Simulation summary

With r2SCAN+rVV10 shifted to the HSE06 gap, we obtain for RbAuBr4 (space group No. 14) a refractive index n (λ → ∞) of 2.15, an electronic contribution to the dielectric constant of 4.61, a real part of the complex refractive index at 589 nm of 2.43, a birefringence Δn at long wavelengths of 0.259, a birefringence at a wavelength of 589 nm of 0.362 and an absorption threshold for vertical transitions at α = 1 μm⁻¹ of 2.56 eV. When RbAuBr4 (phase not stated) is measured, the refractive index is 2.02 (at 589 nm, middle principal value).
Calculations on SnV3Br8 (space group R-3m) with r2SCAN+U+rVV10 shifted to the HSE06 gap yield a refractive index n (λ → ∞) of 2.07, an electronic contribution to the dielectric constant of 4.28, a real part of the complex refractive index at 589 nm of 2.14, a birefringence Δn at long wavelengths of 0.093, a birefringence at a wavelength of 589 nm of 0.107 and a ν_d of 18.